r2SCAN with HSE06 band edges run on NbSn2 on Si(001) (remark: this method failed its lab check) finished: n-type Schottky barrier = 0.28 eV, p-type Schottky barrier = 0.84 eV